Calculated properties

* Cs2KNb3O9 (P3m1): LAK (remark: doubtful: it includes the strain energy of another functional's geometry) mixing enthalpy with respect to R3m KNbO3 and R3m CsNbO3 24.28 meV per atom